First-principles data

wurtzite GaN containing 41.7 at.% scandium relative to total cations, (0001) growth plane, 0% biaxial strain, disorder represented by a single quasi-random Ga$_{28}$Sc$_{20}$N$_{48}$ supercell; DFT (LDA) (remark: not checked against measurements); longitudinal sound speed along c at open circuit 6.77 km/s
reaction Ru(tmm)* + O* → Ru* + CH2C(CH2)CH2O* on Ru(0001), tmm: trimethylenemethane; harmonic transition-state theory on r2SCAN+rVV10//rev-vdW-DF2 (remark: the same calculation in rev-vdW-DF2 missed its lab check on barriers; the saddle is only one stage's, and another may be higher; a much lower path may exist; DFT didn't follow the whole path); log10 of the forward rate constant in s⁻¹ (200 °C, per site at unit coverages) -12.6; log10 of the forward rate constant in s⁻¹ (300 °C, per site at unit coverages) -8.1; log10 of the forward rate constant in s⁻¹ (400 °C, per site at unit coverages) -4.9; log10 of the backward rate constant in s⁻¹ (300 °C, per site at unit coverages) 1.6